Simulation summary

Formula  System  Theory  Remark  Result
Ru (0001), bare  reaction [C5H14NSi]* + HfCp2Me2 → Me* + [C5H14NSi]Hf(C5H5)2Me* (HfCp2Me2 = bis(cyclopentadienyl)dimethylhafnium) at a full inhibitor layer of (dimethylamino)trimethylsilane (bound by SiMe3(NMe2) → SiC5H14N* + ½ H2; 1.9 per nm²), less one molecule per cell,, 1.57 nm² supercell  r2SCAN+rVV10  not checked against measurements; from a constrained structure, not a true saddle  saddle-point energy relative to the isolated reactants 1.07 eV; barrier height measured from the adsorbed state 2.70 eV
a-HfO2 with an OH site density of 6.7 sites/nm²  inhibitor layer of butylsilane (bound by SiH3(nBu) + H* → SiC4H11* + H2), inhibitor coverage 0.8 nm⁻² (molecules), 1.19 nm² cell  r2SCAN+rVV10  one patch of a glass that a learned potential made; this layer may not form  mean surface-adsorbate Si-O bond length 1.62 angstrom; average Bader charge on each molecule's largest adsorbed fragment 0.81 e; difference in cell dipole moment, inhibited minus uninhibited surface (positive if its positive end points outward) -0.15 e Å